the H2V2O5(100) surface (#12) (film 6.0 angstroms in thickness) was studied in PBEsol+DMFT, where its largest screened d-shell local moment in the paramagnetic phase equals 0.829 Bohr magnetons, its largest equal-time local magnetic moment of any d shell equals 1.589 Bohr magnetons and its quasiparticle mass enhancement 1/Z equals 3.856.